Task: estimate the BLYP result for Ir_Sr (9-fold site) in n = 2 Ruddlesden–Popper Sr3Ti2O7 (1 out of 12) (remark: doubtful: it includes the strain energy of another functional's geometry).
Answer: ΔE_sub 8.28 eV

Q: What does DFT-HSE06 give for Li_Hf (4-fold site) in Hf3Ge2 (hafnium germanide) in P4/mbm (1 out of 18)?
A: The ΔE_sub is 1.17 eV.

Task: estimate the DFT-PBEsol result for P_As (site 2 of 4) in Mn4As6S3 in R3m (1 out of 12).
Answer: ΔE_sub -0.41 eV

Q: What does DFT (LDA) give for Nb_Zn in LiNbO3-type ZnSnO3 (1 out of 8) (remark: doubtful: it includes the strain energy of another functional's geometry)?
A: The ΔE_sub is 0.61 eV.

Task: estimate the rev-vdW-DF2 result for Si_C in MgHf2C (magnesium hafnium carbide) in R-3m (1 out of 13) (remark: doubtful: it includes the strain energy of another functional's geometry).
Answer: ΔE_sub 2.63 eV

Task: estimate the DFT-r2SCAN result for Co_Fe in Zr5FeSb3 (zirconium iron antimonide) in P63/mcm (1 out of 4) (remark: doubtful).
Answer: ΔE_sub -0.40 eV

Q: What does DFT-HSE06 give for Ti_Sc (site 1 of 3) in Sc3GaAl4N8 (scandium gallium aluminum nitride) in Cm (1 out of 6)?
A: The ΔE_sub is 1.05 eV.

Q: What does DFT-HSE06 give for Ga_Al in Zr-Cu-Al compound Zr5Cu2Al in C2/m (1 out of 4)?
A: The ΔE_sub is -0.11 eV.

Task: estimate the PET-OMAD-S (machine-learned potential) result for As_Sn (site 2 of 2) in Sn3Te4 (tin telluride) in R-3m (1 out of 12) (remark: doubtful: it includes the strain energy of another functional's geometry).
Answer: ΔE_sub 0.48 eV

Q: What does optB88-vdW give for I_Te (site 1 of 2) in NbMo3Se6Te2 in P3m1 (1 out of 8) (remark: doubtful: it includes the strain energy of another functional's geometry)?
A: The ΔE_sub is 0.61 eV.

Q: What does PET-OMAD-S (machine-learned potential) give for P substituting for As in Ta4InC2As in P-6m2 (1 in 4)?
A: The ΔE_sub is -0.77 eV.

Q: What does DFT-PBEsol give for Cl_Sb in AlSb (aluminum antimonide) (1 out of 16)?
A: The ΔE_sub is 1.26 eV.

Q: What does DFT-PBEsol give for Mo_Nb (site 1 of 3) in Nb3WSi2C6 in P3m1 (1 out of 9)?
A: The ΔE_sub is 0.71 eV.

Q: What does SCAN+rVV10 give for In substituting for Ag (next to 8 Ag and 4 Au) in Au2Ag3 in I4/mmm (1 in 15) (remark: doubtful: it includes the strain energy of another functional's geometry)?
A: The ΔE_sub is -0.27 eV.

Task: estimate the PET-MAD-S 1.6 (machine-learned potential) result for Pb substituting for Sb in CoZnSb in F-43m (1 in 8).
Answer: ΔE_sub 1.01 eV

Task: estimate the DFT (LDA) result for La_Mo in 2H-MoTe2 in P63/mmc (1 out of 8) (remark: doubtful: it includes the strain energy of another functional's geometry).
Answer: ΔE_sub 0.60 eV